DFT results

## Ta$_2$Mo$_4$C$_3$N$_3$ (space group P$\bar{6}$2m), spin-orbit: if heavy
the Boltzmann equation for a metal (r²SCAN, scaled by Ziman's formula, with PBEsol's spin-orbit correction) results
Ziman resistivity ρ$_e$-ph at T = 77 K: 0.84 micro-ohm cm

## Ta$_3$Ru (space group P4/mmm), spin-orbit: if heavy
the Boltzmann equation for a metal (r²SCAN, scaled by Ziman's formula, with PBEsol's spin-orbit correction) results
Ziman resistivity ρ$_e$-ph at T = 77 K: 1.34 micro-ohm cm

## TiTaTc$_2$ (space group Fm$\bar{3}$m), spin-orbit: if heavy
the Boltzmann equation for a metal (r²SCAN, scaled by Ziman's formula, with PBEsol's spin-orbit correction) results
Ziman resistivity ρ$_e$-ph at T = 77 K: 1.06 micro-ohm cm

## TaZn$_2$Al (space group P4/mmm), spin-orbit: if heavy
the Boltzmann equation for a metal (r²SCAN, scaled by Ziman's formula, with PBEsol's spin-orbit correction) results
Ziman resistivity ρ$_e$-ph at T = 77 K: 0.95 micro-ohm cm